CuAgN<sub>2</sub>C<sub>2</sub>O<sub>2</sub> in P-1; r2SCAN+D3(BJ) (remark: doubtful: it includes the strain energy of another functional's geometry); energy of mixing from AgNCO and CuNCO in the Cmcm structure -7.447 meV/atom
AgC$_4$Cu$_3$N$_4$O$_4$ in P$\bar{1}$, no. 2; HSE06+D3(BJ) (remark: doubtful: it includes the strain energy of another functional's geometry); energy of mixing from AgNCO and CuNCO in the Cmcm structure 0.166 meV/atom